Computed values

[r²SCAN+U] CrMg2O6W (P1): E_f(V_O) at the surface = 4.34 eV